Within r2SCAN meta-GGA, zinc-blende GeC in F-43m (remark: doubtful: it includes the strain energy of another functional's geometry) is found to have an alloy formation energy referenced to the Fd-3m phases of germanium and carbon of 317.5 meV atom⁻¹.